{"formula": "RbPbVS4", "sg": "P21/m", "xc": "r2SCAN+rVV10", "electron density of states mass [m_e]": 4.1, "effective density of conduction states at 300 K [per cm³]": 2.1e+20, "distance to the next conduction band [eV]": 0.02, "hole mass [m_e]": 1.6, "hole density of states mass [m_e]": 3.4, "effective density of valence states at 300 K [per cm³]": 1.6e+20}
{"formula": "Mg2ZnCl6", "sg": "#162", "xc": "r2SCAN+rVV10", "electron density of states mass [m_e]": 0.52, "effective density of conduction states at 300 K [per cm³]": 9.4e+18, "distance to the next conduction band [eV]": 1.68, "hole mass [m_e]": 2.9, "hole density of states mass [m_e]": 8.7, "effective density of valence states at 300 K [per cm³]": 6.4e+20}
{"formula": "Fr3RhH6", "sg": "#225", "xc": "r²SCAN", "electron density of states mass [m_e]": 1.1, "effective density of conduction states at 300 K [per cm³]": 2.9e+19, "distance to the next conduction band [eV]": 0.00, "hole mass [m_e]": 30, "hole density of states mass [m_e]": 34, "effective density of valence states at 300 K [per cm³]": 4.9e+21}
{"formula": "CdHF", "sg": "#69", "xc": "r2SCAN+rVV10", "electron density of states mass [m_e]": 0.26, "effective density of conduction states at 300 K [per cm³]": 3.4e+18, "distance to the next conduction band [eV]": 4.75, "hole mass [m_e]": 0.28, "hole density of states mass [m_e]": 0.46, "effective density of valence states at 300 K [per cm³]": 7.7e+18}
{"formula": "K3CdPu2O9", "sg": "P-3m1", "xc": "r²SCAN", "electron density of states mass [m_e]": 3.3, "effective density of conduction states at 300 K [per cm³]": 1.5e+20, "distance to the next conduction band of its spin [eV]": 0.14, "distance to the conduction bottom of the other spin [eV]": 0.19, "hole mass [m_e]": 7.3, "hole density of states mass [m_e]": 4.0}
{"formula": "Cs4Ta2S11", "sg": "#29", "xc": "r2SCAN+rVV10", "electron density of states mass [m_e]": 3.0, "effective density of conduction states at 300 K [per cm³]": 1.3e+20, "distance to the next conduction band [eV]": 0.00, "hole mass [m_e]": 13, "hole density of states mass [m_e]": 10, "effective density of valence states at 300 K [per cm³]": 8e+20}
{"formula": "Gd2VO4(PO4)", "sg": "#119", "xc": "r²SCAN", "electron density of states mass [m_e]": 1.3, "effective density of conduction states at 300 K [per cm³]": 3.7e+19, "distance to the next conduction band of its spin [eV]": 0.30, "distance to the conduction bottom of the other spin [eV]": 0.06, "hole mass [m_e]": 5.8, "hole density of states mass [m_e]": 5.0}
{"formula": "Tl4CePm3S8", "sg": "#166", "xc": "r2SCAN+rVV10", "electron density of states mass [m_e]": 4.3, "effective density of conduction states at 300 K [per cm³]": 2.2e+20, "distance to the next conduction band of its spin [eV]": 0.00, "distance to the conduction bottom of the other spin [eV]": 0.10, "hole density of states mass [m_e]": 15, "effective density of valence states at 300 K [per cm³]": 1.5e+21}
{"formula": "C24H26Co", "sg": "#2", "xc": "r2SCAN+rVV10", "electron density of states mass [m_e]": 4.5, "effective density of conduction states at 300 K [per cm³]": 2.4e+20, "distance to the next conduction band of its spin [eV]": 0.44, "distance to the conduction bottom of the other spin [eV]": 0.05, "hole mass [m_e]": 7.2, "hole density of states mass [m_e]": 4.5}
{"formula": "C13H15N3O3", "sg": "Cc", "xc": "r2SCAN+rVV10", "electron density of states mass [m_e]": 9.6, "effective density of conduction states at 300 K [per cm³]": 7.4e+20, "distance to the next conduction band [eV]": 0.00, "hole mass [m_e]": 13, "hole density of states mass [m_e]": 13, "effective density of valence states at 300 K [per cm³]": 1.1e+21}
{"formula": "RbGeB3O7", "sg": "Pna21", "xc": "r²SCAN", "electron density of states mass [m_e]": 0.60, "effective density of conduction states at 300 K [per cm³]": 1.2e+19, "distance to the next conduction band [eV]": 0.99, "hole mass [m_e]": 11, "hole density of states mass [m_e]": 7.2, "effective density of valence states at 300 K [per cm³]": 4.8e+20}
{"formula": "Rb2BaO2", "sg": "#164", "xc": "r2SCAN+rVV10", "electron density of states mass [m_e]": 0.44, "effective density of conduction states at 300 K [per cm³]": 7.4e+18, "distance to the next conduction band [eV]": 2.77, "hole mass [m_e]": 5.1, "hole density of states mass [m_e]": 12, "effective density of valence states at 300 K [per cm³]": 1e+21}
{"formula": "Cs2AgCeCl6", "sg": "#225", "xc": "r2SCAN+U", "electron density of states mass [m_e]": 11, "effective density of conduction states at 300 K [per cm³]": 9.2e+20, "distance to the next conduction band of its spin [eV]": 0.00, "distance to the conduction bottom of the other spin [eV]": 0.88, "hole density of states mass [m_e]": 24, "effective density of valence states at 300 K [per cm³]": 3e+21}
{"formula": "clinoenstatite (MgSiO3)", "sg": "P21/c", "xc": "r²SCAN", "electron density of states mass [m_e]": 0.44, "effective density of conduction states at 300 K [per cm³]": 7.3e+18, "distance to the next conduction band [eV]": 1.77, "hole mass [m_e]": 6.8, "hole density of states mass [m_e]": 7.1, "effective density of valence states at 300 K [per cm³]": 4.7e+20}
{"formula": "Rb2NaAlO3", "sg": "#12", "xc": "r²SCAN", "electron density of states mass [m_e]": 0.41, "effective density of conduction states at 300 K [per cm³]": 6.6e+18, "distance to the next conduction band [eV]": 2.22, "hole mass [m_e]": 9.7, "hole density of states mass [m_e]": 15, "effective density of valence states at 300 K [per cm³]": 1.4e+21}
{"formula": "TlTiSbO4", "sg": "#11", "xc": "r2SCAN+rVV10", "electron density of states mass [m_e]": 5.8, "effective density of conduction states at 300 K [per cm³]": 3.5e+20, "distance to the next conduction band [eV]": 0.00, "hole mass [m_e]": 2.7, "hole density of states mass [m_e]": 4.9, "effective density of valence states at 300 K [per cm³]": 2.7e+20}